Calculations on the reaction Co(tmeda)Cl2* + AlI3* → Co(tmeda)Cl* + AlClI3* on Al/Co-terminated CoAl(110) (tmeda: tetramethylethylenediamine) with harmonic transition-state theory on r2SCAN+rVV10//rev-vdW-DF2 (remark: the same calculation in rev-vdW-DF2 missed its lab check on barriers; the energy of spin polarization is rev-vdW-DF2's; may be too high, as its change with spin is borrowed; only an estimate, as no saddle converged; the slab's lower magnetic state isn't used; further bonds break past the saddle) yield a log10 of the backward rate constant in s⁻¹ (300 °C, per site at unit coverages) of 10.9.
Calculations on Si3H8_ads → SiH3SiHSiH3_ads + H_ads on silicon-terminated TaSi2(10-12) with harmonic transition-state theory on r2SCAN+rVV10//rev-vdW-DF2 (remark: the same calculation in rev-vdW-DF2 missed its lab check on barriers; an adsorbate has partly split; the barrier may be too low, as DFT didn't follow the whole path; it probably has a faster way to split) yield a log10 of the backward rate constant in s⁻¹ (300 °C, per site at unit coverages) of 4.1.